Computed values

clean MgO(100) slab, F atom (bonded to Mg of the surface; one of 2 alike) of reacted NF3 (split into FN (on Mg and O) and 2 × F (on Mg)), adsorption density 0.71 nm⁻²
functional: PBEsol ΔSCF on r2SCAN+rVV10 geometries
remark: its lab check passed, but had no case like this; other products may be lower; less sure, as electrons probably drifted into a level that the hole pulls down
binding energy E_b of the fluorine 1s level with respect to the vacuum level of the surface without adsorbates (calibrated to one measured line): 686.96 eV

SiO2 on the polar faces of 4H-SiC, C atom (bonded to 3 Si at 1.77 to 1.78 Å; 2.1 Å from the defect's centre; 5.9 Å into the 4H-SiC from the interface at the C face (000-1) of 4H-SiC) at a Si vacancy (charge -3; spin moment 1 μB; 3.8 Å into the 4H-SiC from the interface at the C face (000-1) of 4H-SiC) in a stack
functional: HSE06
remark: one small model of the interface
carbon partial atomic charge (IAO scheme, ground state): -1.19 e

amorphous In-Ga-Zn oxide (In:Ga:Zn = 1:3:2), O atom (bonded to 1 In, 1 Ga and 1 Zn at 1.82 to 2.08 Å), defect-free, quenched sample 8
functional: r²SCAN
remark: such values missed their lab check; a learned potential made the glass
C_Q (e²qQ/h) of ¹⁷O: 4.36 MHz
asymmetry η_Q of the quadrupole coupling tensor: 0.29

Al₃Ru₂ (I4/mmm, No. 139), substitutional indium on the ruthenium site
functional: PBEsol on r2SCAN geometries
remark: not checked against measurements
dissolution energy of In with elemental bulk In and Ru as reference states: 2.34 eV

cubic In₂O₃, substitutional silicon on the indium site complexed with substitutional germanium on the indium site, charge +2, C1 symmetry, local vibrational mode: the 2nd highest of 5 found about its light atoms, mainly a stretch of O-Si
functional: r²SCAN
remark: its lab check passed, but had no case like this
harmonic vibrational frequency shift on substituting ³⁰Si for the defect's ²⁸Si: -8.2 cm^-1
change in harmonic vibrational frequency on ¹⁸O labelling of one ¹⁶O lying 1.69 Å from the Si of the defect: -23.3 cm^-1

reaction 3 Al(CH3CH(CH2)CH3)3(g) + Cu(acac)2(g) → CuAl(s) + 2 Al(CH3CH(CH2)CH3)2(acac)(g) + 5 CH3C(CH2)CH3(g) + 5/2 H2(g), acac: acetylacetonate
functional: ωB97M(2) with measured sublimation enthalpies and rev-vdW-DF2's formation energy of the solid
remark: the same calculation in ωB97M-V missed its lab check
change in enthalpy on reaction, ΔH, at 298 K: -2.27 eV

Au (Fm3̄m, No. 225), vacancy-mediated nickel diffusion, Au-site substitutional–vacancy pair, vacancy also on the Au site
functional: PBEsol on r2SCAN geometries
remark: the same calculation in r2SCAN missed its lab check on differences between solutes
activation energy of diffusion with equilibrium vacancies: 1.56 eV
Q at fixed vacancy concentration: 0.90 eV

rhombohedral BaTiO3 (R3m), Si on O's site
functional: HSE06
remark: this charge state isn't settled
nearest-neighbour Si–O distance, charge state 0: 1.74 angstrom
displacement of Si from the lattice site in charge state 0: 0.43 angstrom
nearest-neighbour Si–Ti distance, charge state -2: 2.24 angstrom
displacement of Si from the lattice site in charge state -2: 0.08 angstrom

gas-phase conversion of Ni(CH₂CHCH₂)₂ to Ni(CH₂CHCH₂)(PH₂) via protonolysis by PH₃ with release of CH₃CHCH₂
functional: PW6B95-D3(BJ)//ωB97X-D3(BJ)
remark: the same calculation in ωB97M-V missed its lab check on transition metals' reaction enthalpies
enthalpy of reaction at 298 K: 62.3 kJ mol⁻¹

gas-phase dissociation YCl2(OSiMe3) → YCl(OSiMe3) + Cl
functional: PBE0-D3(BJ)//ωB97X-D3(BJ)
remark: not checked against measurements
BDE at 0 K: 5.21 eV

reaction Cr(CO)₄(PH₃)(g) + e⁻ → Cr(CO)₃(PH₃)⁻(g) + CO(g)
functional: PBE0-D3(BJ)//ωB97X-D3(BJ)
remark: not checked against measurements; the double hybrid and the other functionals disagree
thermochemical onset at 0 K: 0.51 eV

SrO termination of the clean tetragonal SrTiO₃(001) surface, etch step CH3F(g) → CH3 (on 1 O) + F (on 2 Sr), with the surface's Ti-O parted (CH3F breaking its C-F bond), 1.21 nm^2 surface supercell
functional: rev-vdW-DF2//r2SCAN+rVV10
remark: not checked against measurements
activation barrier relative to the adsorbed state: 1.71 eV
relative energy of the transition state, with the separated reactants as zero: 1.34 eV
E_b,rev: 2.95 eV

single molybdenum adatom on Al(111) whose surface layer is a quarter Ti
functional: r2SCAN+rVV10
remark: this method missed its lab check on metal adatoms; the added element's arrangement is assumed
ΔE_ads from the free atom (negative = exothermic): -2.552 eV

wurtzite Al0.75Sc0.25N with Hf on 6.25% of the cation sites and compensating vacancies on 2.08% of the cation sites, (0001) film at -3% biaxial strain, one quasi-random Al32Sc12Hf3N48 cell, uniform polarization reversal through the layered hexagonal structure
functional: PBEsol
remark: the same calculation in r2SCAN+rVV10 missed its lab check; real films switch at far lower fields
intrinsic E_c from the steepest slope of the path (forward): 28.5 MV/cm
intrinsic coercive field from the maximum slope of the switching path, backward: 29.1 MV/cm

the reaction MoF6* → MoF5* + F* on Si-terminated tetragonal MoSi2(112) precovered with 19.4 Mo per nm², 1.24 nm² cell
functional: rev-vdW-DF2
remark: further bonds break past the saddle
Mo-F bond length in the transition state (breaking bond): 2.43 angstrom
absolute value of the transition-state imaginary frequency, frozen slab: 220 cm^-1
q_ads(TS), net Bader charge: -2.08 e
ZPE(TS) − ZPE(reactant state): -0.02 eV

NbSi₂ (P6₂22, No. 180), vacancy-mediated iridium diffusion, Si-site substitutional–vacancy pair, vacancy also on the Si site
functional: optB86b-vdW on r2SCAN geometries
remark: not checked against measurements; activation energies built on it missed their lab check
E_m along [001]: 1.00 eV
upper bound on the migration barrier for three-dimensional diffusion: 1.21 eV
energy of the highest solute–vacancy exchange transition state above the lowest-energy solute–vacancy pair: 1.00 eV

O₂ adsorbed on GaN(0001), F-terminated at θ = 3/4 with respect to top Ga, intact molecule, surface coverage 0.95 nm^-2
functional: r2SCAN+rVV10
remark: the slab has an unscreened polarization field
net QTAIM charge of the adsorbate: 0.01 e
adsorbate-induced shift of the vacuum level: -0.55 eV
absolute net spin population of the adsorbate from Hirshfeld analysis: 1.93 Bohr magnetons

sphalerite-structure AlN:(B,Lu) with 16.7 at.% B and 16.7 at.% Lu relative to all cations, fully relaxed, single Al₃₂B₈Lu₈N₄₈ SQS
functional: LDA
remark: not checked against measurements
total energy relative to the wurtzite structure: 60.3 meV per formula unit

wurtzite ZnO co-doped with Li (4.17% of cation sites) and B (4.17% of cation sites), stress-free, one Zn₄₄Li₂B₂O₄₈ SQS, homogeneous ferroelectric reversal along the path through the layered-hexagonal nonpolar reference
functional: r²SCAN
remark: the same calculation in r2SCAN+rVV10 missed its lab check; real films switch at far lower fields
intrinsic E_c from the steepest slope of the path (forward): 22.0 MV/cm
intrinsic coercive field from the maximum slope of the switching path, backward: 21.0 MV/cm

1.4×10²¹ cm⁻³ Zn-doped InAlP₂ (P-4m2 host, Al-site dopant fraction 12.5%), ordered alloy, neutral dopants in a periodic supercell, undoped r2SCAN lattice parameters, without SOC
functional: TASK on r2SCAN geometries
remark: the same calculation in HSE06 missed its lab check; the band edge that is followed isn't the host's outermost in this method
calculated dopant-induced band-gap change ΔE_g between host-derived band edges: -0.011 eV

amorphous Al2SiO5, reaction Al-O + HBr → Al-Br + H-O of one molecule with one Al-O bond, at one 1.91 Å bond picked as typical, with the attacked Al bonded to 6 O, and the leaving O to 3 Al at angles of 95° and 164° to the bond
functional: PBE0-D3(BJ) on r2SCAN+rVV10 geometries
remark: a learned potential made the glass
calculated E_LUMO − E_HOMO at Γ for the starting cell without the molecule: 6.51 eV

bare, unpassivated (001) surface of the monoclinic polymorph of HfO₂, surface Hf atom (bonded to 5 O, and to N of the adsorbate; 0.8 Å below the adsorbate-free surface's top heavy atom) beside intact adsorbed N2H4, adsorption density 0.95 nm⁻²
functional: r2SCAN ΔSCF on r2SCAN+rVV10 geometries
remark: its lab check passed, but had no case like this; the surface is metastable, as it has a lower form; its calibration, in a metal, may not carry over; less sure for a transition metal in a compound
binding energy E_b of the hafnium 4f7/2 level with respect to the vacuum level of the surface without adsorbates (calibrated to one measured line): 22.26 eV

inward F diffusion at Cu(111), adsorbed fluorine at 5.9 atoms per nm² (3 per cell), only the most loosely bound atom leaving the adlayer, from its most favorable surface site to its most favorable site at most 2.15 Å below the surface
functional: rev-vdW-DF2
remark: not checked against measurements; a lower route may have been missed; the saddle leads to a state with another adatom moved
overall activation energy (no ZPE): 2.30 eV

Si₀.₅Ge₀.₅(100), dimers OH-terminated on Si and H-terminated on Ge, alternating sides along the row, band of the bend of GeH bonded to three Si (2 modes per cell) at the reacting site before the step O-H* + MoO2Cl2 → O-MoO2Cl* + HCl, supercell cross-section 1.2 nm²
functional: PBEsol
remark: one random arrangement of the alloy
intensity-weighted band centre (harmonic): 537 cm^-1

an adlayer of C2H5 on Al-terminated Ni2Al3(10-11), 1.21 nm² cell
functional: r2SCAN+rVV10//rev-vdW-DF2
remark: not checked against measurements
average formation energy per adsorbed species at 6.6 per square nanometre, relative to CH₄ and H₂ in the gas phase: 1.02 eV
average formation energy per adsorbed species at 8.3 per square nanometre, relative to CH₄ and H₂ in the gas phase: 1.24 eV

non-crystalline In–Ga–Zn oxide with [In]:[Ga]:[Zn] = 1:1:4, Zn atom (bonded to 4 O; 2.50 Å from the defect) at interstitial H (charge -1; as a hydroxyl; nearest metals Zn at 2.5 Å, Zn at 2.5 Å, Zn at 2.5 Å, Zn at 2.8 Å and Ga at 3.2 Å)
functional: r²SCAN
remark: not checked against measurements; a learned potential made the glass; it may ionize in a larger cell; metals trap two of the electrons, and in HSE06 such forms are almost never as stable as charge +1; without the cell's charged background, about 0.2 eV higher per unit of positive charge; with the core hole its sign may differ
ΔE_B(Zn 1s, initial state) with respect to the pristine-film Zn average: -0.12 eV
initial-state Zn 1s core-level binding energy shift relative to the same atom in the defect-free structure: 0.29 eV

amorphous In-Ga-Zn oxide (In:Ga:Zn = 1:2:1), O atom (bonded to 1 In, 1 Ga and 1 Zn; 3.40 Å from the defect) at an O vacancy (charge 0; the missing O was bonded to 1 In and 2 Ga; nearest metals Ga at 1.4 Å, Ga at 1.5 Å, In at 3.3 Å, In at 3.4 Å and Ga at 3.5 Å)
functional: r²SCAN
remark: not checked against measurements; a learned potential made the glass; includes a lasting rearrangement of the glass; with the core hole its sign may differ
ΔE_B(O 1s, initial state) with respect to the pristine-film O average: -0.24 eV
initial-state O 1s core-level binding energy shift relative to the same atom in the defect-free structure: 0.28 eV

amorphous In-Ga oxide (In:Ga = 1:5), O atom (bonded to 1 In and 2 Ga at 1.83 to 2.10 Å), defect-free, quenched sample 3
functional: r²SCAN
remark: such values missed their lab check; a learned potential made the glass
C_Q (e²qQ/h) of ¹⁷O: 5.55 MHz
asymmetry η_Q of the quadrupole coupling tensor: 0.24

β-Ga₂O₃, substitutional manganese on the gallium site, charge -1, spin 5/2, on the Ga site with 6 O at a mean 2.00 Å, about Cs symmetry, nucleus: Ga with 4 O at 1.80 to 1.87 Å, 3.37 Å from the atom with the most spin, mean of 2 alike
functional: HSE06
remark: the isotropic part lacks core polarization
⁶⁹Ga principal hyperfine coupling constant (smallest in magnitude): 7.85 MHz
intermediate-magnitude principal value of the ⁶⁹Ga hyperfine tensor: 8.43 MHz
largest-magnitude principal value of the ⁶⁹Ga hyperfine tensor: 9.65 MHz

CoSi2 (Fm-3m), antisite disorder, long-range order parameter 0.89, where 1 is ordered and 0 random, begun with parallel moments, atoms at rest, averaged over directions
functional: PBEsol + Kubo-Greenwood
remark: not checked against measurements
residual resistivity ρ_↑ of the spin channel parallel to the initial magnetic moments: 160 μΩ·cm
single-spin-channel residual resistivity ρ_0 (spin antiparallel to the initial magnetisation): 200 μΩ·cm

Ta (Im-3m), Be migration by the vacancy mechanism, on Ta's site, paired with a vacancy of Ta
functional: optB86b-vdW on r2SCAN geometries
remark: not checked against measurements
migration energy for three-dimensional diffusion: 0.90 eV
energy of the highest solute–vacancy exchange transition state above the lowest-energy solute–vacancy pair: 0.79 eV
vacancy–solute binding energy, positive for attraction: 0.47 eV

an extra Ni atom in organosilicate glass (SiCOH) with one methyl group to each Si, charge +1, mean over cells' lowest sites
functional: r²SCAN
remark: the glass is a bond-switching model
net atomic charge of Ni from Bader analysis: 0.75 e
net magnetic moment (spin): 1 Bohr magnetons